Calculated properties

alpha-NaS (P-62m); GGA-PBE; lattice constant a: 7.671 Å; lattice constant c: 5.383 Å; density: 1.999 g/cm³; mean distance to the nearest neighbour: 2.523 Å; shortest distance from Na to another atom: 2.860 Å; vs expt.: a = 7.629, c = 5.394 Å (α, Na2O2 type, X-ray diffraction), density = 2.01 g/cm³ (α, Na2O2 type)
CoNiCu (I4mm), +2% (100) biaxial strain; revPBE; density of states within about 0.2 eV of the Fermi level: 0.868 states/eV per atom; mean Fermi velocity: 3.238 10⁵ m/s; spin polarisation near the Fermi level: -64.51 %; largest spin moment on one atom: 1.717 μB
ZrN (P6_3/mmc); CHGNet 0.3.0 (machine-learned potential) (remark: without LO-TO splitting); highest zone-center phonon frequency: 486 cm-1
Cu2GaAlS4 (I-4), lattice fixed to that of Cu2GaAlSe4; DFT-LDA; calculated band gap: 0.28 eV